DFT results

* SrAgCrSe3 [P21/m]: DFT-r2SCAN EFG Vzz (Ag) 2.95 ×10²¹ V/m², quadrupole asymmetry parameter for silver 0.68, EFG Vzz (Sr) 1.66 ×10²¹ V/m², quadrupole asymmetry parameter for strontium 0.26, size of the Sr NMR quadrupolar coupling CQ 12.2 MHz, maximum strontium nuclear quadrupole resonance (NQR) frequency 2.03 MHz
* YRuIn4 [Pmma]: DFT-r2SCAN EFG Vzz (Y) -6.36 ×10²¹ V/m², quadrupole asymmetry parameter for yttrium 0.93, EFG Vzz (Ru) -0.79 ×10²¹ V/m², quadrupole asymmetry parameter for ruthenium 0.82, size of the Ru NMR quadrupolar coupling CQ 8.80 MHz, maximum ruthenium nuclear quadrupole resonance (NQR) frequency 2.40 MHz
* Sc2Cu3 [Cmce]: DFT-r2SCAN EFG Vzz (Sc) -1.41 ×10²¹ V/m², quadrupole asymmetry parameter for scandium 0.33, size of the Sc NMR quadrupolar coupling CQ 7.48 MHz, maximum scandium nuclear quadrupole resonance (NQR) frequency 1.59 MHz
* Sr2CrPuO6 [P-1]: r2SCAN+U EFG Vzz (Sr) -4.98 ×10²¹ V/m², quadrupole asymmetry parameter for strontium 0.21, size of the Sr NMR quadrupolar coupling CQ 36.8 MHz, maximum strontium nuclear quadrupole resonance (NQR) frequency 6.10 MHz, EFG Vzz (Cr) -0.38 ×10²¹ V/m², quadrupole asymmetry parameter for chromium 0.56
* CsKSn2Bi2 [P3m1]: r2SCAN+rVV10 EFG Vzz (Cs) -7.88 ×10²¹ V/m², quadrupole asymmetry parameter for cesium 0.00, size of the Cs NMR quadrupolar coupling CQ 0.653 MHz, maximum cesium nuclear quadrupole resonance (NQR) frequency 0.140 MHz, EFG Vzz (K) -0.50 ×10²¹ V/m², quadrupole asymmetry parameter for potassium 0.00
* C10H14Cd2Cl4CuN4O8 [P-1]: r2SCAN+rVV10 EFG Vzz (Cu) -15.5 ×10²¹ V/m², quadrupole asymmetry parameter for copper 0.17, size of the Cu NMR quadrupolar coupling CQ 82.6 MHz, maximum copper nuclear quadrupole resonance (NQR) frequency 41.5 MHz, EFG Vzz (Cd) 3.48 ×10²¹ V/m², quadrupole asymmetry parameter for cadmium 0.15
* KBiF6 [Ia-3]: DFT-r2SCAN EFG Vzz (K) 2.46 ×10²¹ V/m², quadrupole asymmetry parameter for potassium 0.00, size of the K NMR quadrupolar coupling CQ 3.59 MHz, maximum potassium nuclear quadrupole resonance (NQR) frequency 1.79 MHz, EFG Vzz (Bi) -4.09 ×10²¹ V/m², quadrupole asymmetry parameter for bismuth 0.00
* Cs3(SeO4)F [I4/mcm]: DFT-r2SCAN EFG Vzz (F) 0.48 ×10²¹ V/m², quadrupole asymmetry parameter for fluorine 0.00
* CsRbFe2I8 [C2/m]: r2SCAN+U+rVV10 EFG Vzz (Cs) -5.80 ×10²¹ V/m², quadrupole asymmetry parameter for cesium 0.00, size of the Cs NMR quadrupolar coupling CQ 0.481 MHz, maximum cesium nuclear quadrupole resonance (NQR) frequency 0.103 MHz, EFG Vzz (Rb) 3.53 ×10²¹ V/m², quadrupole asymmetry parameter for rubidium 0.79
* SrAgF6 [R-3m]: DFT-r2SCAN EFG Vzz (F) 21.5 ×10²¹ V/m², quadrupole asymmetry parameter for fluorine 0.24
* Ti2VAl [Cmcm]: DFT-r2SCAN EFG Vzz (Ti) -1.58 ×10²¹ V/m², quadrupole asymmetry parameter for titanium 0.32, size of the Ti NMR quadrupolar coupling CQ 9.42 MHz, maximum titanium nuclear quadrupole resonance (NQR) frequency 2.00 MHz, EFG Vzz (V) -0.21 ×10²¹ V/m², quadrupole asymmetry parameter for vanadium 0.44
* Zr2Fe5B4 [Fmmm]: DFT-r2SCAN EFG Vzz (Zr) 4.80 ×10²¹ V/m², quadrupole asymmetry parameter for zirconium 0.29, size of the Zr NMR quadrupolar coupling CQ 20.4 MHz, maximum zirconium nuclear quadrupole resonance (NQR) frequency 6.03 MHz, EFG Vzz (B) 1.04 ×10²¹ V/m², quadrupole asymmetry parameter for boron 0.61
* Li2CaP2O7 [R32]: DFT-r2SCAN EFG Vzz (Li) 0.36 ×10²¹ V/m², quadrupole asymmetry parameter for lithium 0.00, size of the Li NMR quadrupolar coupling CQ 0.346 MHz, maximum lithium nuclear quadrupole resonance (NQR) frequency 0.173 MHz, EFG Vzz (Ca) -2.49 ×10²¹ V/m², quadrupole asymmetry parameter for calcium 0.00
* BaRh3B2 [P6/mmm]: DFT-r2SCAN EFG Vzz (B) 0.20 ×10²¹ V/m², quadrupole asymmetry parameter for boron 0.00, size of the B NMR quadrupolar coupling CQ 0.195 MHz, maximum boron nuclear quadrupole resonance (NQR) frequency 0.097 MHz
* C12H14CuO7P2 [C2/c]: r2SCAN+rVV10 EFG Vzz (Cu) 18.7 ×10²¹ V/m², quadrupole asymmetry parameter for copper 0.78, size of the Cu NMR quadrupolar coupling CQ 99.7 MHz, maximum copper nuclear quadrupole resonance (NQR) frequency 54.7 MHz, EFG Vzz (P) 3.26 ×10²¹ V/m², quadrupole asymmetry parameter for phosphorus 0.52
* Mg3ZnO4 [Pmmm]: DFT-r2SCAN EFG Vzz (Zn) 0.44 ×10²¹ V/m², quadrupole asymmetry parameter for zinc 0.63, size of the Zn NMR quadrupolar coupling CQ 1.31 MHz, maximum zinc nuclear quadrupole resonance (NQR) frequency 0.367 MHz
* Ba2YbAmO6 [C2/m]: DFT-r2SCAN EFG Vzz (Ba) -4.34 ×10²¹ V/m², quadrupole asymmetry parameter for barium 0.60, size of the Ba NMR quadrupolar coupling CQ 24.8 MHz, maximum barium nuclear quadrupole resonance (NQR) frequency 13.1 MHz
* Ba2CoRuO6 [C2/m]: r2SCAN+U EFG Vzz (Ru) 3.55 ×10²¹ V/m², quadrupole asymmetry parameter for ruthenium 0.50, size of the Ru NMR quadrupolar coupling CQ 39.5 MHz, maximum ruthenium nuclear quadrupole resonance (NQR) frequency 11.3 MHz
* Ba6SbP2Cl3 [C2/m]: r2SCAN+rVV10 EFG Vzz (Sb) 6.04 ×10²¹ V/m², quadrupole asymmetry parameter for antimony 0.21, size of the Sb NMR quadrupolar coupling CQ 79.3 MHz, maximum antimony nuclear quadrupole resonance (NQR) frequency 23.6 MHz, EFG Vzz (P) 1.38 ×10²¹ V/m², quadrupole asymmetry parameter for phosphorus 0.19
* CaMo2O5(SeO3)2 [P-1]: r2SCAN+rVV10 EFG Vzz (Ca) 2.13 ×10²¹ V/m², quadrupole asymmetry parameter for calcium 0.94, size of the Ca NMR quadrupolar coupling CQ 2.10 MHz, maximum calcium nuclear quadrupole resonance (NQR) frequency 0.406 MHz
* TaNiSi [Pnma]: DFT-r2SCAN EFG Vzz (Ta) 9.94 ×10²¹ V/m², quadrupole asymmetry parameter for tantalum 0.47, size of the Ta NMR quadrupolar coupling CQ 762 MHz, maximum tantalum nuclear quadrupole resonance (NQR) frequency 159 MHz, EFG Vzz (Ni) 2.00 ×10²¹ V/m², quadrupole asymmetry parameter for nickel 0.21
* GdYPBr2 [P3m1]: r2SCAN+rVV10 EFG Vzz (Gd) 0.20 ×10²¹ V/m², quadrupole asymmetry parameter for gadolinium 0.62, size of the Gd NMR quadrupolar coupling CQ 6.16 MHz, maximum gadolinium nuclear quadrupole resonance (NQR) frequency 3.27 MHz, EFG Vzz (Y) 0.37 ×10²¹ V/m², quadrupole asymmetry parameter for yttrium 0.17
* C10H12I8N2Te [C2/c]: r2SCAN+rVV10 EFG Vzz (N) -1.74 ×10²¹ V/m², quadrupole asymmetry parameter for nitrogen 0.79, size of the N NMR quadrupolar coupling CQ 0.858 MHz, maximum nitrogen nuclear quadrupole resonance (NQR) frequency 0.814 MHz, EFG Vzz (Te) 2.18 ×10²¹ V/m², quadrupole asymmetry parameter for tellurium 0.90
* VMoSe2S2 [P-6m2]: r2SCAN+rVV10 EFG Vzz (V) -6.52 ×10²¹ V/m², quadrupole asymmetry parameter for vanadium 0.00, size of the V NMR quadrupolar coupling CQ 8.20 MHz, maximum vanadium nuclear quadrupole resonance (NQR) frequency 1.76 MHz, EFG Vzz (Mo) -6.07 ×10²¹ V/m², quadrupole asymmetry parameter for molybdenum 0.00